First-principles data

[ωB97M-V/SMD//B3LYP-D4] Ge-H cleavage, GeH2(GeH3)-H cluster for Ge, HF2⁻ with NH4⁺, aqueous, reactants plus 3 explicit H2O, preformed etchant complex conc. 1 M, direct non-adduct route (remark: this method missed its lab check): ΔG(separated reactants → reactant complex) at 25 °C = 22.4 kJ mol⁻¹, G(TS) − ΣG(isolated reactants) at 25 °C for Ge–F formation and Ge–H scission with H transfer = 127.0 kJ mol⁻¹, Gibbs free energy change from the separated reactants to the product complex at 25 °C = 15.3 kJ mol⁻¹
[r²SCAN+rVV10] hydroxylated anatase TiO2(001), with 4.7 terminal OH per nm², reaction OH* + H2O2 → OOH* + H2O (surface group's replacement), 1.28 nm² cell: Bader charge of the reacting Ti atom at the transition state = 2.32 e, Bader charge of the reacting H atom at the transition state = 0.64 e
[RPBE ΔSCF on r²SCAN+rVV10 geometries] bare, unpassivated (100) TiN, O atom (in CO; bonded to C) of the adsorbed product of the step W(CO)6 → W(CO)5* + CO*, adsorbed at an areal density of 0.86/nm² (remark: its lab check passed, but had no case like this; the program warned about the relaxation's electronic state; the product may have lower forms): O 1s BE (vs. EF, one-point calibration to experiment) = 533.11 eV
[DFT-PBEsol] perovskite-type CaTiO3 with 2 Ca replaced by K and 1 O removed, per 8 formula units, lowest-energy config. found, stress = 0, SG Pm, pseudocubic a ≤ b ≤ c, single domain, 0 K, const. strain (remark: the same calculation in r2SCAN+rVV10 missed its lab check; the perovskite cell's tilts and polarity may come from its cation order; a very soft mode makes the permittivity uncertain along one axis; functionals disagree over twofold along one direction; the cell is polar, so this may be a frozen ferroelectric's response; r2SCAN+rVV10 overestimates undoped CaTiO3's permittivity): avg. static dielectric constant κ = 295, static relative permittivity along the a axis = 700, static dielectric constant along b = 101, c-axis static dielectric constant = 85.3